We ran TASK on r2SCAN geometries on rutile GeO2:Hf (P42/mnm) with Hf_Ge on 2.08% of Ge sites, 7.5×10²⁰ cm⁻³ (neutral dopants on a regular lattice, r2SCAN cell of the dopant-free crystal, SOC off) (remark: not checked against measurements) and found that its doping-induced valence band edge shift (aligned at the host cores) is -0.006 eV, its Bloch spectral weight of the VB edge is 99 %, its percentage contribution of hafnium to the valence band maximum (VBM) is 0.0 %, its ΔE_CBM (doped minus undoped, host cores aligned) is 0.105 eV, its unfolded spectral weight of the conduction band minimum is 97 % and its Hf character of the CBM is 0.2 %.